Simulation summary

Task: estimate the PET-OMAD-S (machine-learned potential) result for HgBe4Se4Te [Imm2].
Answer: Hill-averaged shear modulus GH 36.61 GPa, E_VRH 92.81 GPa, νH 0.268, longitudinal sound speed in the polycrystalline material 4.515 km/s, aggregate shear-wave velocity VS 2.543 km/s and elastic-constant Debye temperature TD 310.6 K

Task: estimate the DFT (PBEsol) result for CdTiTeO6 [P312].
Answer: Hill-averaged shear modulus GH 47.01 GPa, E_VRH 125.1 GPa, C11 255.2 GPa, C12 137.8 GPa and C13 70.57 GPa

Q: What does PET-MAD-S 1.6 (machine-learned potential) give for Cu2PbSTeSe [P21]?
A: The Hill-averaged shear modulus GH is 7.97 GPa, the E_VRH is 22.78 GPa, the νH is 0.429, the longitudinal sound speed in the polycrystalline material is 3.185 km/s, the aggregate shear-wave velocity VS is 1.126 km/s and the elastic-constant Debye temperature TD is 129.9 K.

Task: estimate the DFT (PBEsol) result for SnGe8Si3 [P3m1].
Answer: Hill-averaged shear modulus GH 44.46 GPa, E_VRH 109.9 GPa, C11 131.6 GPa, C12 42.85 GPa, C13 28.87 GPa and C33 158.9 GPa

Task: estimate the PET-OMAD-S (machine-learned potential) result for MgBeSn2As4 [I-4].
Answer: Hill-averaged shear modulus GH 26.12 GPa, E_VRH 67.70 GPa, C11 75.69 GPa, C12 43.92 GPa, C13 43.82 GPa and C33 84.19 GPa

Q: What does PET-MAD-S 1.6 (machine-learned potential) give for Be2Zn4Se4STe [P1]?
A: The Hill-averaged shear modulus GH is 34.18 GPa, the E_VRH is 86.80 GPa, the νH is 0.270, the longitudinal sound speed in the polycrystalline material is 4.689 km/s, the aggregate shear-wave velocity VS is 2.632 km/s and the elastic-constant Debye temperature TD is 315.2 K.

Task: estimate the PET-OMAD-S (machine-learned potential) result for AlPtCu4 [F-43m].
Answer: Hill-averaged shear modulus GH 41.95 GPa, E_VRH 116.2 GPa, C11 217.1 GPa, C12 145.6 GPa, C44 46.70 GPa and νH 0.386

Task: estimate the PET-OMat-S (machine-learned potential) result for Ti4Co2AlGa5 [I4mm].
Answer: Hill-averaged shear modulus GH 68.41 GPa, E_VRH 173.9 GPa, maximum zone-centre vibrational frequency of the computational cell 327.4 cm-1, ΔH_mix relative to Ti2CoAl3 (P4/mmm) and Ti2CoGa3 (P4/mmm) -10.82 meV/atom, νH 0.271 and longitudinal sound speed in the polycrystalline material 5.781 km/s